compound & space group & method & remark & volume [Å³/atom] \\
\hline
HgScAu$_2$Si$_2$ & Amm2 & rMS-RPBEl & - & 18 \\
GeSi$_3$ & Pmma & DFT-LDA & - & 20 \\
Sn$_5$GeS$_2$Se$_2$Te$_2$ & Cm & GGA-PBEsol & - & 26 \\
TaAlSn & Imma & HSE06 hybrid DFT & - & 22 \\
MgAs$_2$P$_2$ & P2$_1$/c & HSE06 hybrid DFT & - & 22 \\
GdSc$_4$ & I4/mmm & GGA-PBEsol & not the ground state & 25 \\
Rb2Cu2SSe & Amm2 & MACE-MPA-0 (machine-learned potential) & - & 33 \\
Cd$_3$HgSSeTe$_2$ & Cm & PET-OMAD-S (machine-learned potential) & - & 30 \\